1. free-standing (0001) film of hexagonal La2O3, space group P-3m1, 4 cation layers thick, indexed on a 3.9 × 3.9 × 6.1 Å cell, 2×2 supercell, 3 O per face replaced by NH, per 53 Å² cell: HSE06 on r2SCAN+rVV10 geometries (remark: this method missed its lab check; sensitive to the arrangement of H; the k-mesh can miss a band edge) ionization energy from the bulk VBM averaged over both surfaces 6.11 eV
2. free-standing (111) slab of monoclinic (P21/c) ZrO2 with 6 cation layers, bare surfaces, 1 Al_Zr paired with 1 H_i per 49 Å² of cell area, dopants in the cation layer just below the surface: one-shot HSE06 on r2SCAN+rVV10 orbitals and geometries (remark: not checked against measurements; the k-mesh can miss a band edge) ionization potential (IP) at the face nearest the dopants 7.88 eV, far-side ionization potential (IP) 7.64 eV, EEA at the dopant-side face 2.65 eV, EA (far face) 2.41 eV, calculated bandgap energy (counting any surface states) 5.2 eV
3. freestanding 6-cation-layer (100) slab cleaved from bulk C2/m β-Ga2O3, Miller indices w.r.t. a = 12.2, b = 3.0, c = 5.8 Å, 2 by 1 supercell, clean, 1 V_O and 2 Zn_Ga per 35 Å², subsurface dopants (cation layer 2): one-shot HSE06 on r2SCAN+rVV10 orbitals and geometries (remark: not checked against measurements; the k-mesh can miss a band edge) ionization potential (IP) at the face nearest the dopants 8.07 eV, far-side ionization potential (IP) 8.16 eV, EEA at the dopant-side face 4.26 eV, EA (far face) 4.35 eV, calculated bandgap energy (counting any surface states) 3.8 eV
4. substrate-free Hf0.5Zr0.5O2 film with a thickness of 6 cation layers, cut parallel to the (010) plane of the polar Pca21 crystal, polar axis c, Hf and Zr in alternate planes, 2×1 cell, bare, doped with 2 N for O and 1 O vacancy per 53 Å² cell, dopants in the middle layers: one-shot HSE06 on r2SCAN+rVV10 orbitals and geometries (remark: not checked against measurements; the doped film is only metastable; the k-mesh can miss a band edge) ionization energy averaged over both surfaces 8.61 eV, mean electron affinity of the two faces 3.88 eV, calculated bandgap energy (counting any surface states) 4.7 eV
5. a free-standing (010) film of 6 cation layers cut from polar orthorhombic (Pca21) ZrO2, polar axis c, 2×1 cell, bare, doped with 2 Gd for Zr and 1 O vacancy per 54 Å² cell, dopants in the middle layers: r2SCAN+rVV10 (remark: not checked against measurements; the doped film is only metastable; the k-mesh can miss a band edge; 4f levels left out) ionisation energy I measured to the upper of the slab's two vacuum levels 8.00 eV, ionisation energy on the lower-vacuum-level side 7.88 eV, electron affinity (E_vac − EC), higher-E_vac face 4.43 eV, electron affinity of the surface with the lower vacuum level 4.31 eV, calculated bandgap energy (counting any surface states) 3.6 eV
6. free-standing (101) slab of tetragonal (P42/nmc) HfO2 with 6 cation layers, indexed on a 3.6 × 3.6 × 5.2 Å cell, with 2 H2O taken up on each face, doped with 2 La for Hf and 1 O vacancy per 45 Å² cell, dopants in the outermost cation layer at the face with the lower vacuum level before doping: r2SCAN+rVV10 (remark: not checked against measurements; includes the doped film's leaving its phase; includes a lasting rearrangement of the host; sensitive to the arrangement of H; the k-mesh can miss a band edge) IE on the side of the slab with the higher vacuum level before doping 6.92 eV, IE on the side of the slab with the lower vacuum level before doping 4.45 eV, electron affinity at the face with the higher pre-doping vacuum level 3.50 eV, EA on the side with the lower vacuum level before dopant incorporation 1.03 eV, calculated bandgap energy (counting any surface states) 3.4 eV
7. a free-standing (111) film of 5 cation layers cut from cubic (Fm-3m) HfO2, with 2 H2O taken up on each face per 44 Å² cell: r2SCAN+rVV10 (remark: not checked against measurements; the film left that phase as it relaxed, and what it became depends on the search; sensitive to the arrangement of H; the k-mesh can miss a band edge) ionisation energy I measured to the upper of the slab's two vacuum levels 6.90 eV, ionisation energy on the lower-vacuum-level side 5.97 eV, electron affinity (E_vac − EC), higher-E_vac face 2.86 eV, electron affinity of the surface with the lower vacuum level 1.93 eV, calculated bandgap energy (counting any surface states) 4.0 eV
8. substrate-free Hf0.5Zr0.5O2 film with a thickness of 6 cation layers, cut parallel to the (001) plane of the polar Pca21 crystal, polar axis c, Hf and Zr in alternate planes, 1×2 cell, with 2 × (OH⁻ added on the positive face and H⁺ added on the negative face), doped with 1 Ta for Hf and 1 N for O per 53 Å² cell, dopants in the middle layers: r2SCAN+rVV10 (remark: not checked against measurements; sensitive to the arrangement of H; the k-mesh can miss a band edge) ionisation energy EI on the P+ side 6.26 eV, ionization potential (IP) of the negative polar face 5.35 eV, EA (positive polar face) 2.69 eV, electron affinity (negative polarization face) 1.78 eV, calculated bandgap energy (counting any surface states) 3.6 eV